DFT results

formula & theory & remark & result \\
\hline
Al₂O₃(100) (β-gallia type)–Re(0001) interface & r2SCAN+rVV10 & this method failed a lab check: a work of adhesion's change between two substrates & work of separation 0.74 J/m²; work of adhesion (at most twice the metal's surface energy) 0.74 J/m²; contact angle 140 degrees \\
Fe₃C(010) with a HfMo₂(111) overlayer & r2SCAN+rVV10 & - & work of separation 5.14 J/m²; shortest distance across 2.31 Å; contact potential 0.53 eV \\
BaPdS₂(110) with a MgPSe₃(0001) overlayer & r2SCAN+rVV10 & - & work of separation 0.30 J/m²; shortest distance across 3.42 Å; interface dipole 0.38 eV \\
Ru(0001) on HfN(110) (rock salt structure) & r2SCAN+rVV10 & - & work of separation 4.17 J/m²; work of adhesion (at most twice the metal's surface energy) 4.17 J/m²; contact angle 73 degrees; spacing 2.13 Å \\
R-3m KLaS2(10-14) on P3121 B2O3(01-11) & r2SCAN+rVV10 & - & work of separation 0.69 J/m²; shortest distance across 1.97 Å; interface dipole -1.46 eV \\
Ti₃InN(110) with a LiPb(011̄2) overlayer & r2SCAN+rVV10 & - & work of separation 2.42 J/m²; shortest distance across 2.89 Å; contact potential 0.19 eV \\
TaSe₃(001) with a Cr(110) overlayer & r2SCAN+rVV10 & - & work of separation 2.26 J/m²; shortest distance across 2.41 Å; contact potential -0.58 eV \\
MoO₃(100) with a Sm₂O₂S(011̄1) overlayer & r2SCAN+rVV10 & - & work of separation 0.51 J/m²; shortest distance across 2.53 Å; interface dipole -0.91 eV \\
Ta(110) on Al-ended AlB2(0001) (aluminium diboride structure) & r2SCAN+rVV10 & this method failed its lab check & work of separation 4.23 J/m²; work of adhesion (at most twice the metal's surface energy) 4.23 J/m²; contact angle 61 degrees \\
Bi₂O₃(010) with a Sb₂Te(0001) overlayer & r2SCAN+rVV10 & this method failed a lab check: work of separation & work of separation 0.32 J/m² \\
orthorhombic perovskite-structured CaTiO₃(100)–Au(001) interface & r2SCAN+rVV10 & this method failed a lab check: a work of adhesion's change between two substrates & work of separation 0.82 J/m²; work of adhesion (at most twice the metal's surface energy) 0.82 J/m²; contact angle 114 degrees \\
AlN(101̄0) with an AgSbF₆(100) overlayer & r2SCAN+rVV10 & - & work of separation 1.11 J/m²; shortest distance across 1.92 Å; interface dipole -0.58 eV \\